Simulation summary

[RPBE] C_i at the asymmetric Σ17 61.9° (1 5̄ 5)/(7̄ 1̄ 1) GB in fluorite CoSi₂, MLFF-screened site, rank 1 out of 107 counting from the most stable, areal solute concentration 0.99 atoms/nm² (remark: not checked against measurements; may depend on the cell's size): segregation energy with the solute's ground-state site in bulk CoSi₂ taken as zero (negative when bound) = -0.93 eV